Computed values

[PBEsol] C5Si (P3m1), +1.5% biaxial strain in the (0001) plane, other dimensions held: lowest q = 0 optical phonon frequency ν_opt (minus sign if imaginary) = 279.3 cm⁻¹, average high-frequency dielectric constant = 6.949, mean long-wavelength refractive index = 2.636, Δn (n_e − n_o) = -0.048
[PET-OMat-S (machine-learned potential)] TaAl2 (Fm-3m, no. 225): lowest q = 0 optical phonon frequency ν_opt (minus sign if imaginary) = 242.5 cm⁻¹
[PBEsol] TiN (P63/mmc): lowest q = 0 optical phonon frequency ν_opt (minus sign if imaginary) = 247.5 cm⁻¹
[PBE] ordered Mg0.5Zn0.5O (R-3m, no. 166): lowest q = 0 optical phonon frequency ν_opt (minus sign if imaginary) = 151.6 cm⁻¹, average high-frequency dielectric constant = 4.066